* exchange reaction RuCl4(g) + Al(C2H5)3(g) → Ru(C2H5)Cl3(g) + Al(C2H5)2Cl(g): ωB97M-V//ωB97X-D3(BJ) (remark: not checked against measurements; a ground state's spin is unsure) ΔH of reaction at 298 K -164.9 kJ/mol, free enthalpy of reaction ΔrG at 100 °C and 1 bar -170.7 kJ/mol, free enthalpy of reaction ΔrG at 200 °C and 1 bar -172.7 kJ/mol, free enthalpy of reaction ΔrG at 300 °C and 1 bar -174.8 kJ/mol, free enthalpy of reaction ΔrG at 400 °C and 1 bar -176.9 kJ/mol